silyl-transfer reaction MoI4 + SiH2Cl2 → Mo(SiHCl2)I3 + HI in the gas phase by PBE0-D3(BJ)//ωB97X-D3(BJ) (remark: not checked against measurements) -> enthalpy of reaction at 298 K 86.8 kJ/mol
the gas-phase silylation PtCl2(CO)2 + SiHCl3 → Pt(SiCl3)Cl(CO)2 + HCl by CCSD(T)//ωB97X-D3(BJ) (remark: not checked against measurements) -> enthalpy of reaction at 298 K -35.0 kJ/mol
2H-MoSe2 (P6_3/mmc), bismuth incorporated on the selenium sublattice by DD-RSH-CAM -> closest bismuth–molybdenum distance, charge state 0 2.82 angstrom, Bi dopant offset from the lattice site at q = 0 0.40 angstrom
amorphous In-Ga-Zn-O (In:Ga:Zn = 1:4:1), O vacancy holding one H (charge 0; as H on metal; the missing O was bonded to 1 In and 2 Ga; nearest metals Ga at 1.7 Å, Ga at 1.9 Å, In at 2.4 Å, Ga at 3.4 Å and Zn at 3.5 Å) by LAK on r2SCAN geometries (remark: not checked against measurements; a learned potential made the glass; it may ionize in a larger cell; this form is never the stable one in HSE06) -> root-mean-square width of the entire electron spin resonance spectrum arising from indium, gallium and hydrogen hyperfine interactions 131.7 mT, residual In, Ga and H hyperfine-induced ESR width without the dominant nucleus (SD of the full spectrum about its centre) 39.4 mT, spin-density participation ratio normalised to a cell of about 170 atoms 0.025
MFM capacitor at V = 0 (film: Pca21 ZrO2 (001), both electrodes: TiN (111) with Ti termination), 8 cation planes thick, rock-salt TiN strained to fit the film, abrupt single-domain model, polarization counted from cubic fluorite, with 1/2 O removed for each outermost cation at its top interface, polarized away from the top interface by r2SCAN+rVV10 (remark: not checked against measurements; includes any change in the interface's reconstruction) -> energy relative to the stoichiometric interface (O2 reference at 0 K, uncorrected) 5.50 eV per O removed
cerium-doped HfO2, antipolar orthorhombic phase (Pbca), dopant concentration 6.25% of cation sites, lattice-matched to the polar phase's (001) plane under +3% biaxial strain, own minimum-energy orientation, cation disorder from a single Hf30Ce2O64 SQS by r2SCAN+rVV10 -> average Bader charge of Ce 2.41 e, average Bader charge of Hf 2.73 e, average Bader charge of O -1.36 e
SiH3N(CH3)2* dissociating to N(CH3)2* + SiH3* on Mo/Si-terminated tetragonal MoSi2 (110) by RPBE//rev-vdW-DF2 -> barrier height from the adsorbed reactant to the transition state 0.78 eV, TS energy vs. gas-phase reactant 0.24 eV
amorphous In-Ga-Zn-O (In:Ga:Zn = 4:1:1), O atom (bonded to 4 In; to 3 In without the defect; 3.18 Å from the defect) at an O vacancy (charge 0; the missing O was bonded to 4 In; nearest metals In at 1.9 Å, In at 2.2 Å, In at 2.3 Å, In at 2.7 Å and In at 3.9 Å) by r2SCAN meta-GGA (remark: not checked against measurements; a learned potential made the glass; with the core hole its sign may differ) -> initial-state O 1s core-level shift (CLS) from the mean O binding energy in the defect-free film 0.19 eV, change in the atom's initial-state O 1s binding energy on introducing the defect 0.09 eV
amorphous In-Zn-O with In:Zn = 1:5, O atom (bonded to 1 In and 3 Zn; 2.99 Å from the defect) at an O vacancy holding two H (charge +2; as one H on metal and a hydroxyl; the missing O was bonded to 2 In and 2 Zn; nearest metals Zn at 1.8 Å, In at 2.4 Å, In at 2.4 Å, Zn at 2.8 Å and Zn at 3.6 Å) by r2SCAN meta-GGA (remark: such values missed their lab check; a learned potential made the glass) -> ¹⁷O NMR quadrupolar coupling parameter C_Q 2.00 MHz, η_Q 0.34
reaction chd* → cyclo[CH2CHCHCHCHCH]* + H* on Si/Ti-terminated Ti5Si3(0001), chd: 1,3-cyclohexadiene by harmonic transition-state theory on r2SCAN+rVV10//rev-vdW-DF2 (remark: the same calculation in rev-vdW-DF2 missed its lab check on barriers; run without spin, with rev-vdW-DF2's change with spin added; the program warned about an electronic state) -> decadic logarithm of the forward rate coefficient in s⁻¹ at 200 °C 6.9, decadic logarithm of the forward rate coefficient in s⁻¹ at 300 °C 8.1, decadic logarithm of the forward rate coefficient in s⁻¹ at 400 °C 9.0, log10 of the site-normalized backward rate constant in s⁻¹ at unit coverages, 300 °C -2.5, log10 of the reaction probability per gas-surface collision at 300 °C 0.0
rutile TiO2, rhenium incorporated on the titanium sublattice, charge 0, spin 3/2, about D2h symmetry, nucleus: O with 2 Ti at 1.95 Å and 1 Re at 2.00 Å, 2.0 Å from the atom with the most spin, mean of 2 alike by r2SCAN on HSE06 geometries (remark: in a test radical the isotropic part was over 25% off the all-electron value) -> ¹⁷O isotropic hyperfine coupling constant -1.01 MHz, A_dip(¹⁷O) (A∥ = A_iso + 2A_dip) 1.03 MHz
gaseous SiCl3(iPr-amd), name: trichloro(N,N'-diisopropylacetamidinato)silane by G0W0@ωB97X-D3(BJ)//ωB97X-D3(BJ) (remark: not checked against measurements) -> vertical ionization energy from occupied level 30 (counted from the HOMO, degenerate levels as one) 25.2 eV, vertical ionization energy from occupied level 31 (counted from the HOMO, degenerate levels as one) 25.6 eV, vertical ionization energy from occupied level 32 (counted from the HOMO, degenerate levels as one) 27.6 eV, vertical ionization energy from occupied level 33 (counted from the HOMO, degenerate levels as one) 30.6 eV
fluorinated bixbyite Y2O3(111), with 3.1 bridging F per nm², etch step *YF + HF(g) → *YF-F + H (on 1 O), where F is shared with Y and Y (HF splitting its H-F bond), at a site with one Y that starts bonded to O at 2.21, O at 2.27, O at 2.30, O at 2.32, O at 2.34 and F at 2.40 Å, 1.94 nm² cell by RPBE//r2SCAN+rVV10 (remark: not checked against measurements) -> E_rxn (product minus isolated reactants) -1.02 eV
sinoite (Si2N2O), carbon incorporated on the nitrogen sublattice neighboring an oxygen-on-nitrogen antisite defect, charge +1, spin 1/2, about C1 symmetry, nucleus: Si with 1 O at 1.61 Å, 2 N at 1.72 to 1.73 Å and 1 C at 1.81 Å, 1.81 Å from the atom with the most spin by DD-PBE0 on HSE06 geometries (remark: the isotropic part lacks core polarization) -> isotropic part of the ²⁹Si hyperfine tensor 33.8 MHz, anisotropic ²⁹Si hyperfine constant b (A∥ = a + 2b) -1.10 MHz
α-GaN, cadmium incorporated on the gallium sublattice neighboring magnesium incorporated on the gallium sublattice, charge -1, spin 1/2, about Cs symmetry, nucleus: N with 3 Ga at 1.90 to 1.93 Å and 1 Cd at 2.15 Å, 3.49 Å from the atom with the most spin, mean of 2 alike by HSE06 hybrid DFT -> N_p↑ − N_p↓ in the atom's PAW sphere 0.043 electrons
Ge(100)-(2×1) passivated with one H per dimer atom (two per dimer), etch step (*Ge)GeF3 + F(g) → *Ge• + GeF4(g) (F• breaking the last Ge-Ge back bond; once the site has reacted with 2 HF), cell area 1.28 nm² by r2SCAN+rVV10 (remark: not checked against measurements) -> overall reaction energy, separated reactants to separated products -2.57 eV
unsupported w-ZnO(11-20) film (P6_3mc, 10 cation layers), Cl substituted for O at 2 Cl per O, 1 O replaced per 29 Å² on each face by r2SCAN+rVV10 (remark: not checked against measurements; the k-mesh can miss a band edge) -> IP (average of both sides) 6.55 eV, E_vac − E_CBM averaged over both faces 4.99 eV, calculated electronic band gap (counting any surface states) 1.56 eV
amorphous In-Ga-Zn-O (In:Ga:Zn = 2:3:1), In atom (neighbours O at 2.06, 2.07, 2.07, 2.09 and 2.43 Å; nearest metal Ga at 2.94 Å; 2.76 Å from the defect) at interstitial H (charge +1; as a hydroxyl; nearest metals In at 2.5 Å, In at 2.6 Å, In at 2.8 Å, In at 2.9 Å and Ga at 3.1 Å) by HSE06 on r2SCAN geometries (remark: such values missed their lab check, which had only other elements; a learned potential made the glass) -> nuclear quadrupole interaction constant C_Q(¹¹⁵In) 524 MHz, η_Q 0.38
gas-phase dissociative ionization e⁻ + Pt(CO)2(NCMe) → Pt(CO)2⁺ + MeCN + 2 e⁻, NCMe: acetonitrile by B2GP-PLYP-D3(BJ)//ωB97X-D3(BJ) (remark: not checked against measurements) -> thermochemical reaction threshold ΔE(0 K) 9.62 eV
MFM capacitor at V = 0 (film: Pca21 Hf0.5Zr0.5O2 (001), both electrodes: TiN (111) with Ti termination), 8 cation planes thick, ordered alloy, rock-salt TiN strained to fit the film, abrupt single-domain model, polarization counted from cubic fluorite, with Nb in place of all the outermost cations and 1/2 O added for each outermost cation at its top interface, polarized away from the top interface by TASK on r2SCAN+rVV10 geometries (remark: the same calculation in HSE06 missed its lab check; the film became distorted at an interface) -> electron Schottky barrier height with polarization pointing away from the interface 1.92 eV, electron Schottky barrier height with polarization pointing toward the interface 0.49 eV, Φ_p (P pointing away from the interface) 3.39 eV, hole barrier height for polarization directed toward the interface 4.81 eV
S on N's site with added H near the interface of SiO2 on the polar faces of GaN, depth 3.9 Å in the GaN, Ga-polar (0001) face against SiO2, interface 1 by HISS (remark: one site in one model; not checked against measurements) -> defect passivation energy with a reservoir of H2 molecules and a mid-gap Fermi level in GaN (negative for an exothermic reaction) 1.04 eV
amorphous InGaZnO4 with 6.9 OH per nm², C atom (in C6H16N2Zr; bonded to 3 H and C; one of 2 alike) of the adsorbed product of the step O-H* + O-Zr(NEtMe)3* → (O)2Zr(NEtMe)2* + HNEtMe (earlier: Zr(NEtMe)4 binds at O-H and loses NEtMe as HNEtMe), coverage 0.86 per nm² by r2SCAN ΔSCF on r2SCAN+rVV10 geometries (remark: not checked against measurements; one small patch, and a learned potential made the glass; the surface is metastable, as it has a lower form; the product may have lower forms) -> C 1s CLS referenced to C bonded to 3 H and C in the free Zr(NEtMe)4 molecule -0.93 eV, initial-state part of the C 1s shift (relative to C bonded to 3 H and C in gaseous Zr(NEtMe)4) 0.01 eV, final-state (screening) part of the C 1s shift (relative to C bonded to 3 H and C in gaseous Zr(NEtMe)4) -0.94 eV
amorphous In-Ga-Zn oxide (In:Ga:Zn = 1:2:1), Ga atom (neighbours O at 1.82, 1.89 and 1.94 Å; H at 1.60 Å; nearest metal Zn at 3.19 Å; 1.6 Å from the defect) at an O vacancy holding one H (charge -1; as H on metal; the missing O was bonded to 1 In, 1 Ga and 1 Zn; nearest metals Ga at 1.8 Å, Zn at 2.1 Å, In at 2.6 Å, Zn at 3.0 Å and Ga at 3.2 Å) by r2SCAN ΔSCF (remark: not checked against measurements; a learned potential made the glass; it may ionize in a larger cell; metals trap two of the electrons, and in HSE06 such forms are almost never as stable as charge +1; without the cell's charged background, about 0.2 eV higher per unit of positive charge) -> Ga 2p chemical shift in binding energy, referenced to the average of all Ga sites in the defect-free film 0.27 eV
surface reaction CH3OH_ads → CH2OH_ads + H_ads on Ru(0001) with 5.9 × 10¹⁴ cm⁻² of preadsorbed O, A = 1.02 nm² by rev-vdW-DF2 (remark: this method missed its lab check on clean surfaces' barriers; the barrier may be too high, as the path starts above the reactants' lowest state) -> barrier height from the adsorbed reactant to the transition state 1.02 eV, E_TS − E(separately adsorbed products) 0.54 eV, change in transition-state energy from the clean surface, with both energies relative to the gas 0.10 eV